{"formula": "palladium indium selenide Pd5InSe", "sg": "P4/mmm", "case": "Te substituting for Se, substitution level 1/4", "xc": "r2SCAN meta-GGA", "substitution energy [eV]": -0.15}